Computed values

Q: What does RPBE//rev-vdW-DF2 give for RhCl(CO)2 adsorbed on Rh(211) precovered with 5.6 Cl per nm² (1.07 nm² cell) (remark: the same calculation in rev-vdW-DF2 missed its lab check on clean surfaces; the layer rearranges into a higher form than its reference, and a lower one may exist)?
A: The adsorption energy E_ads (negative = bound) is -0.96 eV.